DFT results

PBEsol run on MoV5 (space group #12), (010) slab, 8.5-Å-thick slab finished: surface energy σ = 2.76 J m-2
r²SCAN run on Zr6FeSb2 (space group P31m), Sc substituting for Zr (14-fold site), 1 in 18 finished: substitution energy E_sub = 0.07 eV
r²SCAN run on Cu5ZrSc4 (space group #123) finished: lattice parameter a = 3.225 Å, cell parameter along the c axis = 16.38 Å, density ρ = 5.741 g/cm^3, avg. NN distance r_NN = 2.804 Å, shortest interatomic distance = 2.800 Å
HSE06 run on α-As2Te3 (space group #12), substitutional Be impurity at the As site (Be_As) (6-fold site), doped with 8.33% beryllium finished: theoretical widest DOS gap near the Fermi level E_F = 0.678 eV, theoretical gap between the highest occupied and lowest unoccupied levels = 0.000 eV; vs measured: undoped As2Te3 (monoclinic, C2/m): band gap = 1.0 eV (0 K)
r²SCAN run on CdYCu (space group P-62m) finished: V/N = 20.7 Å^3/atom
r²SCAN run on Sr2Mg5Si3 (space group Cmm2), Y substituting for Sr (12-fold site), 1 in 6 finished: density of states within about 0.4 eV of the Fermi energy = 0.285 states/eV per atom
vdW-DF3-opt2 run on HgZn2SeTe2 (space group Pm), Cd substituting for Zn (site 4 of 4), 6.25% Cd finished: theoretical gap between the highest occupied and lowest unoccupied levels = 0.015 eV
PET-OMat-S (machine-learned potential) run on Zn2CuTi3 (space group #123) finished: formation energy = -0.15 eV atom⁻¹
LDA run on VNICl3 (space group #2), two-dimensional (2D) nanosheet, number of layers: 2 finished: conduction band minimum below the vacuum level = 5.65 eV
PBEsol run on GaPd2GdSi2 (space group #65) finished: ΔH_mix relative to GdPd2Ga3 (P6/mmm) and GdPd2Si3 (P6/mmm) = -19.44 meV atom⁻¹, Hill-averaged Poisson ratio = 0.307, aggregate compressional wave velocity V_P = 5.068 km s⁻¹, transverse sound velocity v_t of the polycrystalline aggregate = 2.675 km s⁻¹, Debye temperature from elastic wave velocities = 350.6 K
optPBE-vdW run on Sc3RuCoGa4 (space group P-6) finished: theoretical energy gap = 0.00 eV
r²SCAN run on NaMg2AlSe4 (space group I-42m), (100) surface, 12.6 Å film finished: conduction band minimum below the vacuum level = 3.71 eV
MS-B86bl run on ZnPt2MgSr (space group #119), substitutional La impurity at the Sr site (La_Sr), sublattice concentration 1/5 finished: density of states within about 0.4 eV of the Fermi energy = 0.382 states/eV per atom
r2SCAN+SOC run on Y2IrSi2 (space group P4/mbm), (100) surface, 6.4 Å film finished: vacuum work function = 3.39 eV
r²SCAN run on VTiO4 (space group #109), (110) slab, 11.4-Å-thick slab finished: magnetic moment per atom = 0.17 μB/atom
BEEF-vdW run on Cu2HgSnSe2S2 (space group Fmm2) (remark: doubtful: it includes the strain energy of another functional's geometry) finished: formation energy = -0.26 eV atom⁻¹
r2SCAN+D4 run on NaBi3O4Br2 (space group Amm2), (110) surface, 5.9 Å film (remark: doubtful: it includes the strain energy of another functional's geometry) finished: surface energy σ = 0.69 J m-2
r2SCAN+SOC run on TaMgGe (space group #129), (100) slab, 11.9-Å-thick slab finished: density of states within about 0.2 eV of the Fermi energy = 0.521 states/eV per atom
HSE06 run on GaPt3 (space group #140), (101) slab, 9.0-Å-thick slab finished: density of states within about 0.2 eV of the Fermi energy = 0.439 states/eV per atom
PBEsol run on ZnAgScY (space group #216), (110) slab, 9.8-Å-thick slab finished: density of states within about 0.2 eV of the Fermi energy = 0.877 states/eV per atom
SevenNet-l3i5+D3(BJ) (machine-learned potential) run on HfAg2RbCsSe4 (space group #3), neutral Ag vacancy defect (Vac_Ag) (site 2 of 2), 36-atom supercell, referenced to the pure elements finished: E_form = 0.72 eV
HISS run on ordered Mg0.5Zn0.5S (space group #62), (010) slab, 7.3-Å-thick slab (remark: doubtful: the cells may differ in a second way, such as a distortion that only some of them made, so their differences needn't come from the stated change) finished: VBM depth below vacuum = 7.28 eV
HSE06 run on Ir5Mo4Mg (space group #123), (110) slab, 7.8-Å-thick slab (remark: doubtful: it includes the strain energy of another functional's geometry) finished: surface energy σ = 3.15 J m-2
HISS run on InAg2, slab model of the (101) surface, ~8 Å slab cut parallel to {610} of the cubic parent structure, with Sn occupying the outermost In sites finished: theoretical energy gap = 0.00 eV